1. Au₃Ti (Pm3̄m, No. 221): EAM (force field) bulk modulus B 142 GPa
2. AuCu₂Hf₂In₂Ni (P4̄m2, No. 115): r2SCAN bulk modulus B 145 GPa
3. Sn2Ge5Te7 (R-3m): PET-OMAD-S (machine-learned potential) bulk modulus B 49 GPa
4. VC (P-6m2): HSE06 bulk modulus B 305 GPa
5. ScAgS2 (P3m1): HSE06 bulk modulus B 71 GPa
6. CuSn₂Te₃ (Immm, No. 71): PET-OMat-S (machine-learned potential) bulk modulus B 49 GPa
7. Cu₃MoTi₃ (R3m, No. 160): SevenNet-0 (machine-learned potential) (remark: doubtful: it relaxed to a cell whose proportions differ from the given one's by over 8%) bulk modulus B 130 GPa
8. Ni2CuSn (P4/mmm), on the lattice of Pd2CuSn: PET-OMat-S (machine-learned potential) bulk modulus B 54 GPa
9. ordered ScSn₀.₇₅Ge₀.₂₅ (Pmm2, No. 25): MACE-MPA-0 (machine-learned potential) bulk modulus B 73 GPa
10. CIn₆N₂ (C2/m, No. 12): MACE-MPA-0 (machine-learned potential) bulk modulus B 72 GPa
11. Cs₂Cu₂HfSe₄ (P1, No. 1): MACE-MPA-0+D3(BJ) (machine-learned potential) bulk modulus B 20 GPa
12. Ag₂LuO₄ (I4₁/a, No. 88): MACE-MPA-0 (machine-learned potential) bulk modulus B 152 GPa
13. MgHg3S2Se2 (Fmm2): r2SCAN bulk modulus B 54 GPa
14. In₂Pt (I4/mcm, No. 140), constrained to the RhIn₂ lattice: MACE-MPA-0 (machine-learned potential) bulk modulus B 95 GPa
15. LaO₃Sc (Imma, No. 74): PBEsol bulk modulus B 162 GPa
16. CoNiSn₄ (I422, No. 97): PET-OMat-S (machine-learned potential) bulk modulus B 90 GPa
17. CuIn₂SbSe₂ (I4̄m2, No. 119): r2SCAN bulk modulus B 53 GPa
18. ClNa: SevenNet-0 (machine-learned potential) bulk modulus B 26 GPa; vs observed: bulk modulus = 24 GPa (300 K)
19. C₉H₆FNO₃Se (P1̄, No. 2): rVV10 bulk modulus B 15 GPa
20. CdZn3Se4 (I-42m): PBEsol bulk modulus B 62 GPa
21. CoFeHf₈Zn₂ (I4/mmm, No. 139): PBEsol bulk modulus B 131 GPa
22. CaNiOS (Cmc21): MACE-MPA-0 (machine-learned potential) bulk modulus B 62 GPa
23. AsMgPSi (C2, No. 5), C2 configuration: SevenNet-0 (machine-learned potential) bulk modulus B 64 GPa
24. AsGaS₄ (I4̄, No. 82), constrained to the InAsS₄ lattice: HSE06 bulk modulus B 14 GPa
25. PS₂Y₃ (C2/c, No. 15): MACE-MPA-0 (machine-learned potential) bulk modulus B 84 GPa
26. MnAg3 (Pm-3m): BLYP (remark: not the ground state) bulk modulus B 80 GPa
27. I₆LaNaTl₂ (R3, No. 146): PET-OMat-S (machine-learned potential) bulk modulus B 11 GPa
28. Al₃Ir₈Mg₄Si (Pm3̄m, No. 221): PBEsol bulk modulus B 212 GPa
29. SbSiTe₂Ti₂ (P4̄m2, No. 115): rVV10 bulk modulus B 79 GPa
30. CuS₆Y₃ (P1̄, No. 2): MACE-MPA-0 (machine-learned potential) bulk modulus B 61 GPa
31. AsCoO₄ (C2/m, No. 12): rev-vdW-DF2 bulk modulus B 79 GPa
32. CuF₆Zr (P2₁/c, No. 14): SevenNet-l3i5 (machine-learned potential) bulk modulus B 20 GPa